Calculated properties

1. H interstitial in amorphous In-Ga-Zn-O (In:Ga:Zn = 2:1:1), model 3 (171 atoms/cell): DD-PBE0 + transition-state theory with r2SCAN prefactors (remark: a learned potential made the glass; the activation energy is too high, to judge by measurements; the highest saddle's energy is only estimated) log10 of the defect diffusivity in cm²/s, charge +1, 100 °C -20.0, log10 of the defect diffusivity in cm²/s, charge +1, 200 °C -15.7, log10 of the defect diffusivity in cm²/s, charge +1, 300 °C -13.0, log10 of the defect diffusivity in cm²/s, charge +1, 400 °C -11.1
2. AsNiTi (Pnma, no. 62), r²SCAN meta-GGA geometry, axes labelled c, a, b from longest to shortest: HSE06 areal ballistic conductance for transport normal to the (111) plane 0.313 ×10¹⁵ S/m²
3. rutile TiO2 with 2 Al_Ti and 1 V_O per 16-f.u. cell, epitaxial (110) film at a biaxial strain of +2%, most stable of the arrangements tested, Cm phase, in the ideal rutile frame with a ≤ b: PBEsol on r2SCAN+rVV10 geometries (remark: not checked against measurements; the rutile cell can't hold a distortion that may lower it; for one orientation of the dopants) site-averaged aa component of the O Born effective charge tensor -2.70 e, mean oxygen dynamical effective charge along the b axis -2.70 e, average dynamical effective charge of oxygen in the c direction -3.28 e
4. AlCo (Pm-3m, no. 221), C interstitial (C_{i}), lowest-energy site, C coordinated by 2 Co and 4 Al: r2SCAN (remark: run without spin, though r2SCAN would give the crystal moments) closest C-Co contact 1.69 angstrom, closest C-Al contact 2.07 angstrom, shortest distance from C to any Co site of the undistorted host lattice 1.41 angstrom